- zinc-blende Si0.5Ge0.5, H(i)–O(i), an ordered alloy, charge +1, C1 symmetry, local vibrational mode: the 4th highest of 5 found about its light atoms: r²SCAN (remark: further local modes may be missing) share of the mode's kinetic energy (on a Si 1.72 Å from the defect's O) 0.37, share of the mode's kinetic energy (on the defect's O) 0.36, share of the mode's kinetic energy (on a Ge 1.94 Å from the defect's O) 0.09, share of the mode's kinetic energy (on the defect's H) 0.05, share of the mode's kinetic energy (on a nearby Ge) 0.02, angle of the motion from a ⟨111⟩ direction (for the defect's O) 24 degrees
- H2* on H-precovered Rh(111), 13.9 H nm⁻², 1.01 nm² cell: optB88-vdW//rev-vdW-DF2 (remark: the same calculation in rev-vdW-DF2 missed its lab check on clean surfaces; it may split as it lands) change in adsorption energy from the clean surface (positive if weaker) 0.28 eV
- clean copper (111) surface, reaction MoO2Br2 → MoO2Br* + Br*, 0.88 nm² cell: r²SCAN+rVV10 (remark: a structure isn't fully relaxed; an unconfirmed saddle) Bader charge of the reacting Mo atom at the transition state 1.86 e, Bader charge of the reacting Br atom at the transition state -0.48 e
- aqueous cleavage of the Si-O bond of SiF2-O in the ring SiF2O(SiH2O)4 (a cluster model of SiO2) by HF2⁻, 3 further explicit waters, etchant at 1 mol/L, associative path: LC-ωPBE-D3(BJ)/SMD//B3LYP-D4 (remark: this method missed its lab check) Gibbs energy barrier at 25 °C (largest rise from the reactants or any minimum reached first) 34.6 kJ/mol, log10 of the Eyring rate per bond in s⁻¹ (25 °C, 1 mol/L of etchant) 6.7
- isolated system of one neutral ruthenium atom and one neutral barium atom, lowest electronic state found, classical scattering by the repulsive part of the potential, by centre-of-mass energy: scalar-relativistic MP2 (remark: not checked against measurements; far from CCSD(T), as second order isn't enough) momentum-transfer cross section (at 100 eV) 5.15 Å², momentum-transfer cross section (at 300 eV) 3.48 Å²
- reaction acac* → CH3C(CH)O* + CH3CO* on Si-terminated CoSi2(111), acac: acetylacetonate: optB88-vdW//rev-vdW-DF2 (remark: not checked against measurements) reaction energy (each species adsorbed separately) -0.34 eV
- polar orthorhombic (Pca21) Hf0.5Zr0.5O2 with Ca on 3.12% of the cation sites and compensating vacancies on 1.56% of the O sites, (111) film at -3% biaxial strain, one quasi-random Zr16Hf15CaO63 cell, uniform polarization reversal with oxygen crossing the cation planes, through Pbcm: HSE06 on r²SCAN+rVV10 geometries (remark: not checked against measurements) switching barrier 152.8 meV per formula unit
- α-quartz SiO2 in P3_221, B(Si)–S(O), charge -1, atom: B with 3 O at 1.44 Å and 1 S at 2.02 Å, part of the defect: PBEsol ΔSCF on r²SCAN geometries (remark: such values missed their lab check, which had only other elements) core-level B 1s binding-energy shift (relative to B on Si's site at charge -1) -0.44 eV
- rutile TiO2, (110) film strained 50% of the way to the lattice of IrO2, space group Cmm2: r²SCAN+rVV10 (remark: not checked against measurements) mean bond length of Ti 1.955 Å, shortest bond of Ti 1.893 Å, effective coordination number of Ti 5.7, largest displacement of Ti from its ideal site 0.11 Å, largest displacement of O from its ideal site 0.01 Å
- β-Si3N4(0001) with 6.0 NH2 and 6.0 NH per nm², reaction N-H* + HfI4 → N-HfI3* + HI (first ligand exchange), 1.50 nm² cell: transition-state theory on ωB97M-V//r²SCAN+rVV10 (remark: r2SCAN+rVV10 missed its lab check on barriers; a lower path may exist; the products lie above the transition state) log10 of the rate of crossing the barrier in s⁻¹ (from the gas at 1 Torr, per free site, 400 °C) 4.2
- Mo in Im-3m, substitutional Au on the Mo site at the 1/2⟨111⟩ screw dislocation, Burgers vector 1/2⟨111⟩, line along ⟨111⟩, one defect per 8.1 Å of line: PBEsol (remark: the same calculation in r2SCAN missed its lab check in other metals) binding energy to the dislocation (positive if they attract) 1.05 eV
- the reaction CH2OH* → HCHO* + H* on Si-terminated C49-TiSi2(021) (axes a < c < b): optB88-vdW//rev-vdW-DF2 (remark: the same calculation in rev-vdW-DF2 missed its lab check) activation barrier from the adsorbed reactant 0.71 eV
- gaseous SiH3(hmds), name: (bis(trimethylsilyl)amino)silane: binary-encounter-Bethe (BEB) theory on Hartree-Fock orbitals with an ωB97M-V threshold (remark: not checked against measurements) total electron-impact ionization cross section at 70 eV 29.0 Å², total electron-impact ionization cross section at 100 eV 27.9 Å², total electron-impact ionization cross section at 200 eV 21.7 Å², total electron-impact ionization cross section at 500 eV 12.5 Å², total electron-impact ionization cross section at 1000 eV 7.53 Å²
- amorphous MoO3 with an OH density of 4.1 nm⁻², as a model of native Mo oxide, inhibitor layer of butanethiol (bound by BuSH + OH* → C4H9S* + H2O), 1.46 nm² cell: rev-vdW-DF2//r²SCAN+rVV10 (remark: r2SCAN+rVV10 missed its lab check on layers' densities and losses; one patch of a glass that a learned potential made; the full layer is unfavourable at 200 °C and 100 Pa; this layer may not form) reaction energy per added molecule (from 3.4 to 4.1 per nm²) 0.22 eV
- gas-phase reaction Mg(OiPr)2 + NH3 → Mg(NH2)(OiPr) + iPrOH: PBE0-D3(BJ) (remark: not checked against measurements; the saddle lies below the separated products; the reactants first form a complex; the barrier from the reactants' complex may be much higher) activation enthalpy at 298 K (one step, from separated reactants) -46.1 kJ/mol, activation entropy at 298 K and 1 bar (one step, from separated reactants) -155 J/(mol K)
- monolayer Ga2Se3 in the α-In2Se3 structure, at -4% biaxial strain, in a form with sixfold metals and the middle anion centred (AbCaB), on the polar form's lattice: LDA (remark: not checked against measurements; the gap closes away from the polar form, so it's sensitive to the k-mesh) energy relative to the polar form 129.98 meV per 5-atom cell